[PET-OMat-S+D3(BJ) (machine-learned potential)] AgNaIn2Te4 (I-4): formation energy per atom = -0.35 eV/atom
[r2SCAN] Hf5C4N (R-3m): formation energy per atom = -1.34 eV/atom
[r2SCAN] PtTi4Al5 (P4/m), +2.4% uniaxial strain along [001]: DOS near EF (about ±0.2 eV) = 0.538 states/eV per atom, ΔE vs. the undeformed cell = 2.062 meV per atom, uniaxial stress (tension positive) = 1.703 GPa
[PBEsol] Sr3Sb2O8 (R-3m), +2% biaxial strain in the (0001) plane: ΔE vs. the undeformed cell = 3.819 meV per atom, direction-averaged in-plane stress σip (positive for tension) = 2.103 GPa
[PBEsol] Be3Zn3S4Te2 (P3m1): calculated lowest direct band-gap energy E_dir = 1.355 eV
[PBEsol] AgAuGa2Se4 (I-4), +0.75% uniaxial strain along [100]: volume per atom = 24.5 Å³/atom
[HSE06] RuAsTe (P2_1): calculated bandgap energy = 1.50 eV
[r2SCAN] CuWS4 (P2/c): cell parameter a = 5.332 Å, cell parameter along the b axis = 7.048 Å, unit-cell edge length c = 5.884 Å, mass density = 5.643 g/cm³, mean nearest-neighbour distance = 2.292 Å, conventional unit cell angle β = 91.37 degrees